{"compound": "ScAlCO", "space_group": "P63mc", "system": "H_i defect", "method": "r2SCAN with HSE06 band edges", "transition level above valence band (+1/-1) [eV]": 1.71, "transition level below conduction band (+1/-1) [eV]": 0.46}
{"compound": "A15 Nb3Pt", "system": "Vac_Pt⁰ defect, Pt-rich", "method": "r2SCAN meta-GGA", "unrelaxed formation energy [eV]": 4.96, "change of net moment [μB]": 0.0}